Computed values

When a Ru atom (bonded to 7 C, and to 3 W of the surface) of intact adsorbed (2,4-dimethylpentadienyl)(ethylcyclopentadienyl)ruthenium on clean W(110) surface (coverage 0.88 per nm²) is calculated with PBEsol ΔSCF on r2SCAN+rVV10 geometries (remark: not checked against measurements; partly dissociated, with a bond stretched by over 18%; less sure for a transition metal in a compound), the core-level Ru 3d5/2 binding-energy shift (relative to Ru bonded to 10 C in gaseous Ru(EtCp)(dmpd), after adding the adsorbate-free surface's work function) is -0.69 eV.
When a Ca_Sn center in rutile SnO2 (space group No. 136) (charge -1, spin 1/2, about Cs symmetry, nucleus: O with 3 Sn at 2.07 to 2.10 Å, 2.84 Å from the atom with the most spin, mean of 2 alike) is calculated with HSE, the spin-up minus spin-down p occupation in the atom's PAW sphere is 0.019 electrons.
When an O atom (bonded to 1 In and 2 Ga; 3.55 Å from the defect) at an O vacancy (charge 0; the missing O was bonded to 1 In and 2 Ga; nearest metals Ga at 1.6 Å, In at 1.7 Å, Ga at 2.2 Å, Zn at 2.9 Å and In at 3.1 Å) in In-Ga-Zn oxide (amorphous, 2:3:1 metal atomic ratio) is calculated with r²SCAN (remark: not checked against measurements; a learned potential made the glass; with the core hole its sign may differ), the initial-state O 1s core-level shift (CLS) from the mean O binding energy in the defect-free film is 0.34 eV and the initial-state oxygen 1s core-electron binding energy minus that of the same atom without the defect is -0.28 eV.
When C_Si–C_Si in beta-Si3N4 (net spin 0 μB at charge -2 and 1 μB at charge -3, in a metastable form at charge -2) is calculated with DD-r2SCAN (remark: it has rearranged away from the named sites; one charge is never the lowest (negative U); such values missed their lab check), the vertical luminescence energy for conduction-band electron capture, initial defect charge -2 is 0.84 eV, the Franck-Condon photoionization energy for electron release from charge -3 is 4.71 eV, the vertical luminescence energy for valence-band hole capture, initial defect charge -3 is 2.24 eV and the vertical absorption energy for exciting a valence band electron to the defect at charge -2 is 6.12 eV.
We ran r2SCAN+rVV10 on a gain peak (mostly the antisymmetric deformation of CH3 bonded to C) in the infrared difference spectrum (after less before, reacting groups only, field normal to the surface, 20 cm-1 line width) of the step Pt(MeCp)Me3 → Pt(MeCp)Me2* + Me* on clean Mo(110) surface (1.1 nm² cell) (remark: such values missed their lab check in r2SCAN+rVV10; other bonds also changed, which the equation doesn't show; the product may have lower forms) and found that its vibrational frequency in the harmonic approximation is 1459 1/cm.
We ran r²SCAN on Pd segregated to the coincidence interface between Cu(111) and N-terminated wurtzite AlN(000-1) (substituting on the most compressed Cu site, one solute atom per 0.72 nm², matched at 13:9 surface cells, rotated by 13.9°, AlN strained by -2.2% and -2.2%) (remark: not checked against measurements; an idealized interface, with no sites tried inside the AlN; the cell's two interfaces act on each other across the thin layer) and found that its dopant or impurity segregation energy, bulk Cu substitutional site as zero (negative if trapped) is -0.05 eV.
We ran HSE06 (partly with r2SCAN force constants) + T-matrix and Boltzmann transport on F on Te's site in ZnTe (space group F-43m) (charge +1, F relaxed off the site, no free-carrier scattering, 1e20 defects/cm³) (remark: the same calculation in r2SCAN missed its lab check on dopants that give free carriers; the defect's scattering is probably a little low) and found that its lattice thermal conductivity reduction at room temperature is 62 % and its excess thermal resistivity at room temperature is 91 m K/kW.
We ran r²SCAN on a Zn atom (bonded to 4 O at 1.84 to 2.07 Å) in amorphous In-Zn oxide (In:Zn = 1:5) (defect-free, quenched sample 3) (remark: such values missed their lab check; a learned potential made the glass) and found that its ⁶⁷Zn quadrupolar coupling constant C_Q is 32.8 MHz and its ηQ is 0.25.
We ran r2SCAN+rVV10 + transition-state theory with a kT/h prefactor on an intact Hf–O bond close to the HfO2/Si(001) interface (1.7 Å into the amorphous HfO2 from interface 1, the upper (001) face of Si against HfO2, total charge 0, reaction: among the atoms of Hf-O + H2O, a step that breaks Si-O, Hf-O and O-H and forms Si-O, Si-O and O-H) (remark: one path at one site in one model; a more direct path may be much lower; more than one step, with one saddle converged; not checked against measurements) and found that its order of magnitude, log10(k/s⁻¹), of the forward rate with zero-point vibrational energy correction at 125 °C is -5.8 and its order of magnitude, log10(k/s⁻¹), of the forward rate with zero-point vibrational energy correction at 400 °C is 2.1.
When a rocksalt MgO/ZnO (111) superlattice (1 and 1 cation planes in turn, stress-free, space group R-3m, pseudocubic axes a ≤ b ≤ c) is calculated with DFT-LDA (remark: the same calculation in PBEsol on the r2SCAN+rVV10 structure missed its lab check), the a-axis high-frequency permittivity ε∞ is 3.92, the electronic dielectric constant ε∞ along b is 3.92 and the cc component of the high-frequency dielectric tensor ε∞ is 3.92.
When gaseous SiI2 (name: diiodosilylene) is calculated with G0W0@ωB97X-D3(BJ)//ωB97X-D3(BJ), the BE of occupied level 7 (levels counted from the highest, degeneracies grouped) is 15.6 eV.
When a Rh_Hf center in monoclinic HfO2 (charge +2, spin 3/2, about C1 symmetry) is calculated with HSE (remark: a lower, rearranged state exists), the N↑ − N↓ summed over all Hf atoms is -0.03 electrons, the N↑ − N↓ summed over all O atoms is 1.89 electrons and the N↑ − N↓ summed over all Rh atoms is 1.14 electrons.
We ran rev-vdW-DF2 on the reaction SiHCl3* → SiCl3* + H* on Ni/Si-terminated NiSi(111) precovered with 1.9 (EtCp) per nm² (1.54 nm² cell) (remark: this method missed its lab check on clean surfaces' barriers; the saddle is mainly another motion than the bond's breaking) and found that its activation energy (Ea) relative to the adsorbed reactant state is 0.30 eV.
When Ta solute at the fcc Cu Σ7 (321)[-111] STGB (substituting for Cu, 1.05 solute atoms per nm²) is calculated with PBEsol + Landauer transport (remark: the same calculation in r2SCAN missed its lab check on pure metals' clean boundaries; may not be converged), the RA_doped − RA_clean is 0.184 fΩ m², the resistance–area product (RA) is 0.339 fΩ m², the average probability of electron reflection is 28.0 % and the area-normalized Landauer conductance is 0.8250 ×10¹⁵ S/m².
We ran optB88-vdW//rev-vdW-DF2 on CH2 adsorbed on the Rh(111) surface precovered with 3.0 × 10^14 CH2CHCH2/cm² (1.01 nm² cell) (remark: the same calculation in rev-vdW-DF2 missed its lab check on clean surfaces) and found that its formation energy referenced to gas-phase CH4 and H2 is 0.90 eV and its ΔE_ads relative to the clean surface (positive = weaker adsorption) is 0.15 eV.
We ran PW6B95-D3(BJ)//ωB97X-D3(BJ) on the gas-phase reaction Ru(C2H5)Cp(CO)2 + Si(OH)2(OSiH3)2 → Ru(OSi(OH)(OSiH3)2)Cp(CO)2 + C2H6 (second reactant: a molecular model of a geminal silanol; surface modeled: silica) (remark: not checked against measurements; DFT didn't confirm the whole path) and found that its singlet TS enthalpy at 298 K with respect to the isolated reactants (step 1 of 2) is 118.7 kJ/mol.
When an O atom (bonded to 1 Ga and 3 Zn; to 1 Ga and 2 Zn without the defect; 3.88 Å from the defect) at interstitial H (charge +1; as a hydroxyl; nearest metals Zn at 2.3 Å, Zn at 2.5 Å, Ga at 2.6 Å, Zn at 2.8 Å and Zn at 2.9 Å) in amorphous Ga-Zn oxide (Ga:Zn = 1:2) is calculated with HSE06 on r2SCAN geometries (remark: such values missed their lab check; a learned potential made the glass), the ¹⁷O quadrupolar coupling constant C_Q is -2.66 MHz.
When a ferroelectric Pca2_1 Hf0.5Zr0.5O2(001) film sandwiched between Nb-terminated NbN(111) electrodes under short-circuit conditions (8 cation planes thick, ordered alloy, rock-salt NbN strained to fit the film, abrupt single-domain model, polarization counted from cubic fluorite, polarized from bottom to top, with one O moved from the film's outermost layer into the electrode at the top interface, one per 79 Å², neutral cell) is calculated with r2SCAN+rVV10 (remark: not checked against measurements; an electrode reconstructed), the distance of the migrated O to its nearest N in the relaxed structure is 2.82 Å.
When adsorbed C* on the (110) facet of NiAl (space group No. 221) (unreconstructed, with the step along [1-11], on the vicinal (5 4 -1) surface with terraces 10.5 Å wide, one C per 9.9 Å of step, with C at the step, bonded to 1 Ni of the step's foot, 1 Ni of the terrace, 1 Al of the terrace and 1 Al of the step's foot) is calculated with GGA-PBEsol, the vertical position with respect to the bulk-terminated step edge (positive upward) is -1.51 Å, the lateral position relative to the bulk-terminated step edge (lower-terrace side positive) is 2.41 Å and the shortest C-Ni interatomic distance is 1.80 Å.
When the recoil ejection of F from the surface of Si(110):H (1 H per top Si) after H → F exchange at 7.2 sites/nm² (kick along the outward normal to the F atom, which has 1 F-Si bond to the surface and lies 0.03 Å below the highest atom, 1.25 nm² cell at 0 K, one trajectory after a recoil of 7.181 eV) is calculated with r2SCAN molecular dynamics, the highest force resisting the escape of F from the surface is 3.93 eV/Å, the upward displacement of the F atom at maximum force is 0.54 Å, the ejection angle from the surface normal as the F clears the surface is 34 degrees, the lateral translational energy of F upon detachment from the surface is 0.25 eV, the kinetic energy of the substrate when F clears the surface is 0.34 eV and the largest slab-atom displacement at the moment the ejected F comes clear is 0.58 Å.
When an isolated Mn adatom at the A step of stepped Au(111) (square microfacet) is calculated with r2SCAN+rVV10, the shortest distance to an Au atom at the bottom of the step is 2.61 Å, the Bader charge at the foot of the step is 0.99 e and the magnitude of the Hirshfeld-partitioned spin moment at the step foot is 4.63 Bohr magnetons.
We ran PBE0-D3(BJ)//ωB97X-D3(BJ) on the gas-phase dissociation Pd(OH)(dmap) → Pd(OH) + dmap (dmap: 1-dimethylamino-2-propoxo) (remark: not checked against measurements) and found that its bond dissociation energy D_0 is 2.94 eV.
We ran rev-vdW-DF2 on cleavage of RhCl3* into RhCl2* and Cl* on RhAl(110) with Al/Rh termination and 5.9 preadsorbed Cl per nm² (1.01 nm² cell) (remark: this method missed its lab check on clean surfaces' barriers; the saddle has no imaginary mode on a rigid slab; any barrier to entering the layer is left out) and found that its ETS − E(gas-phase reactant) is -3.14 eV.
We ran PBEsol on r2SCAN+rVV10 geometries on an orthorhombic (Pca2_1) Hf0.5Zr0.5O2(001) ferroelectric capacitor with Mo(110) electrodes at zero bias (8 cation planes thick, ordered alloy, bcc Mo strained to fit the film, abrupt single-domain model, polarization counted from cubic fluorite, with Ta in place of all the outermost cations and 1/2 O added for each outermost cation at its top interface, polarized toward the top interface) (remark: not checked against measurements) and found that its electric field across the film thickness (negative when opposing the polarisation) is -1.1 MV/cm.
When vanadium at an interstitial site in zinc-blende Si0.5Ge0.5 (an ordered alloy, charge +1, spin 2, about Td symmetry, nucleus: V with 4 Si at 2.51 Å and 6 Ge at 2.80 to 2.82 Å, part of the defect and with the most spin) is calculated with r2SCAN on HSE06 geometries (remark: not checked against measurements; the ground state is unsure; a mean over unlike nuclei or directions), the CQ(⁵¹V) is 0.00 MHz.
When Sn_Ga–H_i in zinc-blende GaAs (charge +1, spin 1/2, about C3v symmetry, nucleus: As with 1 H at 1.56 Å, 3 Ga at 2.48 Å and 1 Sn at 2.95 Å, 2.95 Å from the atom with the most spin) is calculated with HSE (remark: this charge is never the stable one; the isotropic part lacks core polarization; in a test radical the isotropic part was over 25% off the all-electron value), the smallest-magnitude principal value of the ⁷⁵As hyperfine tensor is 387 MHz, the ⁷⁵As principal hyperfine coupling constant of intermediate magnitude is 438 MHz and the ⁷⁵As hyperfine principal component Azz (largest in magnitude) is 438 MHz.
We ran LC-ωPBE-D3(BJ)/SMD//B3LYP-D4 on Si–Si bond rupture in aqueous medium with HF2⁻ as the etching species (silicon represented by the cluster SiH(SiH3)2–SiH3) (6 further explicit waters, etchant at 1 mol/L, an alternative to the lowest path found, associative path) (remark: this method missed its lab check) and found that its overall free-energy barrier ΔG‡ (25 °C, largest climb from the reactants or any earlier minimum) is 143.8 kJ/mol.
When the reaction AlMe3 → AlMe2* + Me* (dissociative adsorption) on Nb(110) clean surface (1.23 nm² cell) is calculated with RPBE//r2SCAN+rVV10 (remark: not checked against measurements), the reactant adsorption energy (negative if bound) is -0.56 eV and the energy of reaction, from isolated reactants to product is -1.03 eV.
We ran r2SCAN + T-matrix on a Pt_In center in zinc-blende InP (charge -1) (remark: not checked against measurements; the defect's scattering is probably a little low; a charged defect's resonance can depend on the cell's size; rough, as its electronic state depends on the k-points) and found that its lowest phonon scattering resonance frequency (sharp or broad) from phase-shift analysis is 1.4 THz.
When Ge_Al–Zr_Al in 2H-AlN (charge -1, spin 1/2, about Cs symmetry, nucleus: N with 3 Al at 1.88 to 1.90 Å and 1 Ge at 1.98 Å, 4.09 Å from the atom with the most spin, mean of 2 alike) is calculated with r2SCAN on HSE06 geometries, the ¹⁴N nuclear quadrupole coupling constant is 1.45 MHz and the spin-up minus spin-down electron count in the atom's Voronoi cell is 0.023 electrons.
We ran rev-vdW-DF2 on r2SCAN+rVV10 geometries on one triplet O2 molecule in Ta3N5 with an amorphous structure (at one cell's lowest site, centred 2.27 Å from the nearest atom of the undisturbed glass, closest contact O to Ta 2.28 Å) (remark: not checked against measurements; a learned potential made the glass; the search can miss sites where the gas takes an electron or reacts; for the intact gas, which may also react with the glass; the gas is partly an ion, which semilocal DFT favours; some of the gas's spin passes to the glass) and found that its E_sol (vs. free gas, < 0 if bound) is 0.64 eV.
When P42/nmc tetragonal ZrO2, Ga on 6.25% of cation sites, compensating O vacancies on 1.56% of O sites (clamped to the polar phase's (001) plane at -1% biaxial strain, in its own lowest orientation, one quasi-random Zr30Ga2O63 cell) is calculated with GGA-PBEsol (remark: the same calculation in r2SCAN+rVV10 missed its lab check), the ΔE vs. polar Pca21 film is -5.2 meV per formula unit.